{"compound": "(101) surface of α-cristobalite SiO2 with a single-silanol density of 4.9 nm⁻²", "system": "surface Si atom (bonded to 4 O; 2.9 Å below the surface's top heavy atom; one of 4 alike)", "method": "r2SCAN ΔSCF on r2SCAN+rVV10 geometries", "remark": "its lab check passed, but had no case like this", "Si 2p3/2 core ionization energy (vacuum-level reference, calibrated using one measured peak) [eV]": 108.63}
{"compound": "the gas-phase reaction AsH2(NiPr2) → AsH + HNiPr2", "method": "transition-state theory on ωB97M(2)//PBE0-D3(BJ)", "remark": "not checked against measurements; the products need a change of spin", "lg(k∞/s⁻¹) at T = 200 °C": -6.0, "lg(k∞/s⁻¹) at T = 300 °C": -2.6, "lg(k∞/s⁻¹) at T = 400 °C": -0.2}